1. cubic K2TlPuO6 (Fm-3m): r2SCAN average volume per atom 15.2 Å3/atom